Calculated properties

1. LaCrGe3 (P63/mmc), (10-11) surface, outermost layer half a layer of Cr, subsurface La: DFT (r2SCAN) work function 3.25 eV
2. YRhGa (Pnma), (101) surface, outermost layer YRh, subsurface Y: DFT (r2SCAN) work function 3.07 eV